Simulation summary

A sheet of VS2 [R-3m] (1 layer) was studied in DFT (r2SCAN), where its WF equals 5.56 eV.
Within SCAN, the Ge2SiC3 (010) surface [Cm] (8.0 Å film) is found to have a WF of 4.73 eV.